Computed values

## gaseous Ni(CO)2, name: dicarbonylnickel
ωB97M-V//ωB97X-D3(BJ) results
remark: not checked against measurements; the double hybrid and the other functionals disagree
vertical electron affinity: 0.27 eV
adiabatic electron affinity: 0.46 eV
anion vertical detachment energy: 0.64 eV

## unsupported (100) nanosheet comprising 2 cationic layers of orthorhombic Pca21-Hf0.5Zr0.5O2, spontaneous polarization along c, Hf/Zr/Hf/Zr plane sequence, top and bottom surfaces each with 2 H2O added per 26 Å²
LDA on r2SCAN+rVV10 geometries results
remark: the same calculation in r2SCAN+rVV10 missed its lab check; rough, as the bare film leaves this phase
energy change from the bare film (per H2O taken up, negative if favorable): -1.671 eV